DFT results

Within r2SCAN on HSE06 geometries, Li_{Zr} in monoclinic zirconium(IV) oxide (charge -2, spin 1/2, about C1 symmetry, nucleus: O with 3 Zr at 2.03 to 2.18 Å, 2.85 Å from the atom with the most spin) (remark: this charge is never the stable one) is found to have a ¹⁷O quadrupole coupling constant of -1.03 MHz and a spin density integrated over the atom's Voronoi cell of 0.041 electrons.
Within r2SCAN on HSE06 geometries, Mn_{Hf} in hafnon (hafnium(IV) silicate) (charge -1, spin 2, about C2v symmetry, nucleus: O with 1 Si at 1.60 Å and 1 Hf at 2.01 Å, 2.58 Å from the atom with the most spin, mean of 2 alike) is found to have a ¹⁷O quadrupole coupling constant of -3.18 MHz and a spin density integrated over the atom's Voronoi cell of 0.025 electrons.
Within r2SCAN on HSE06 geometries, Ga_{Al}–V_{Al} in alpha-aluminum(III) oxide (space group #167) (charge 0, spin 3/2, about C1 symmetry, nucleus: O with 2 Al at 1.87 to 1.93 Å and 1 Ga at 2.03 Å, with the most spin) (remark: a state with opposed spins is lower; the ground state is unsure) is found to have a ¹⁷O quadrupole coupling constant of -11.4 MHz and a spin density integrated over the atom's Voronoi cell of 0.699 electrons.
Within r2SCAN on HSE06 geometries, F_{O}–Hf_{Ge} in α-quartz germanium(IV) oxide (space group #152) (charge 0, spin 1/2, about C1 symmetry, nucleus: O with 2 Ge at 1.74 to 1.77 Å, 1.77 Å from the atom with the most spin, the higher in isotropic coupling's size of 2 such) (remark: this charge is never the stable one) is found to have a ¹⁷O quadrupole coupling constant of -6.44 MHz and a spin density integrated over the atom's Voronoi cell of 0.141 electrons.
La_{Hf}–Ta_{Hf} in baddeleyite-type hafnium(IV) oxide (charge -1, spin 1/2, about C1 symmetry, nucleus: O with 3 Hf at 2.07 to 2.34 Å, 1 Ta at 2.25 Å and 1 O at 2.38 Å, 2.25 Å from the atom with the most spin) was studied in r2SCAN on HSE06 geometries (remark: the sign means little, as η is near 1), where its ¹⁷O quadrupole coupling constant equals 1.37 MHz.
Within r2SCAN on HSE06 geometries, interstitial Ir in α-quartz SiO2 (space group P3221) (charge +2, spin 1/2, about C1 symmetry, nucleus: O with 2 Si at 1.63 to 1.66 Å and 1 Ir at 2.47 Å, 2.47 Å from the atom with the most spin) (remark: the sign means little, as η is near 1) is found to have a ¹⁷O quadrupole coupling constant of 4.56 MHz.
Al_{Hf}–W_{Hf} in ordered Hf0.5Zr0.5O2 (space group #7) (polar orthorhombic phase, Hf and Zr in alternate (001) planes, charge -2, spin 3/2, about C1 symmetry, nucleus: O with 2 Zr at 2.01 to 2.14 Å and 1 W at 2.07 Å, 2.07 Å from the atom with the most spin) was studied in DD-PBE0 on HSE06 geometries (remark: the sign means little, as η is near 1), where its ¹⁷O quadrupole coupling constant equals -2.09 MHz.
Within r2SCAN on HSE06 geometries, Ga on Mg's site next to a vacancy of O in MgO (space group Fm-3m) (charge 0, spin 1/2, about C4v symmetry, nucleus: O with 5 Mg at 2.09 to 2.10 Å and 1 Ga at 2.34 Å, 2.34 Å from the atom with the most spin) is found to have a ¹⁷O quadrupole coupling constant of -1.05 MHz and a spin density integrated over the atom's Voronoi cell of 0.044 electrons.
Within r2SCAN on HSE06 geometries, Ir_{Ti} in rutile (titanium(IV) oxide) (charge +1, spin 1, about D2h symmetry, nucleus: O with 3 Ti at 1.94 to 1.98 Å, 4.57 Å from the atom with the most spin, mean of 8 alike) (remark: the sign means little, as η is near 1) is found to have a ¹⁷O quadrupole coupling constant of 1.21 MHz.
Within r2SCAN on HSE06 geometries, Cd_{Ga} in beta-gallium sesquioxide (space group #12) (charge +1, spin 1, on the Ga site with 6 O at a mean 2.00 Å, about Cs symmetry, nucleus: O with 3 Ga at 1.89 to 2.13 Å and 1 Cd at 2.13 Å, 2.99 Å from the atom with the most spin) (remark: the sign means little, as η is near 1) is found to have a ¹⁷O quadrupole coupling constant of 3.12 MHz.
Within r2SCAN on HSE06 geometries, O_{i}–O_{i} in cubic yttrium sesquioxide (charge -1, spin 1/2, about C1 symmetry, nucleus: O with 1 O at 1.46 Å and 3 Y at 2.21 to 2.39 Å, part of the defect, 5.63 Å from the atom with the most spin) (remark: this charge is never the stable one) is found to have a ¹⁷O quadrupole coupling constant of -18.2 MHz and a spin density integrated over the atom's Voronoi cell of 0.001 electrons.
Within r2SCAN on HSE06 geometries, Mn_{Ti} in antiferrodistortive strontium titanium trioxide (charge -2, spin 5/2, about Ci symmetry, nucleus: O with 1 Ti at 1.81 Å, 1 Mn at 2.08 Å and 4 Sr at 2.66 to 2.85 Å, 2.08 Å from the atom with the most spin, mean of 6 alike) (remark: some of the distortion may be the host's own; the sign means little, as η is near 1) is found to have a ¹⁷O quadrupole coupling constant of -0.41 MHz.